| crystal | symmetry | method | remark | result |
|---|---|---|---|---|
| SnHfGe2O8 | #65 | PBEsol | - | direction-averaged hole mass m_h (harmonic mean) 1.537 m₀; Hill shear modulus 109.2 GPa; Young's modulus (Voigt–Reuss–Hill average) 280.8 GPa; Poisson's ratio ν_H in the Hill approximation 0.285; longitudinal sound speed in the polycrystalline material 7.082 km s⁻¹ |
| BiHgBaNa | #216 | PBEsol+D3(BJ) | doubtful | direction-averaged hole mass m_h (harmonic mean) 0.212 m₀ |